| Compound | Space group | System | Functional | Remark | Surface energy γ [J/m²] |
|---|---|---|---|---|---|
| Ir8 Pt1 | I4/mmm, no. 139 | (101) facet, 13.9 Å film | HSE06 | doubtful: it includes the strain energy of another functional's geometry | 3.15 |
| Al6 Co3 Ni2 Rh1 | C2/m, no. 12 | (001) facet, 18.3 Å film | PBEsol | - | 2.02 |
| Ag1 Ba1 Si1 | P63/mmc, no. 194 | (11-20) facet, 10.9 Å film | r²SCAN+SOC | - | 0.79 |
| Cu1 O1 S1 Sc1 | P4/nmm, no. 129 | (101) facet, 13.2 Å film | HISS | doubtful: it includes the strain energy of another functional's geometry | 0.19 |
| CrCo4 | I4/m | (110) surface, 11.6 Å film | r²SCAN | doubtful | 2.91 |
| Ni6 Rh1 W1 | I4/mmm, no. 139 | (100) facet, 3.6 Å film | PBEsol | - | 2.67 |
| Al5 Ti1 | Cmmm, no. 65 | (100) facet, 7.9 Å film | r²SCAN | - | 1.41 |
| Al1 Bi1 O3 | Pnma, no. 62 | (100) facet, 8.1 Å film | SevenNet-l3i5 (machine-learned potential) | - | 0.85 |
| Al1 C1 Cr1 Ta1 | P-6m2, no. 187 | (11-20) facet, 6.0 Å film | r²SCAN | - | 2.60 |
| Mn4AlSnC2 | P-6m2 | (11-20) surface, 7.3 Å film | HISS | not the ground state; doubtful: it includes the strain energy of another functional's geometry | 1.16 |
| Pt1 Rh1 | I41/amd, no. 141 | (110) facet, 6.8 Å film | HSE06 | doubtful: it includes the strain energy of another functional's geometry | 2.17 |
| Ru1 Sn3 Y1 | I4mm, no. 107 | (100) facet, 9.3 Å film | SevenNet-l3i5 (machine-learned potential) | doubtful: the cells may differ in a second way, such as a distortion that only some of them made, so their differences needn't come from the stated change | 0.43 |
| Co2 Pt1 | I4/mmm, no. 139 | (110) facet, 7.4 Å film | MEAM (force field) | - | 2.28 |
| Ti2In5 | P4/mbm | (100) surface, 9.9 Å film | HSE06 | doubtful: it includes the strain energy of another functional's geometry | 1.20 |
| Cu4 Hf3 Si2 | P-62m, no. 189 | (10-10) facet, 21.6 Å film | PBEsol | - | 2.47 |
| Au1 Nb8 | I4/mmm, no. 139 | (100) facet, 4.8 Å film | r²SCAN+SOC | doubtful: it includes the strain energy of another functional's geometry | 2.76 |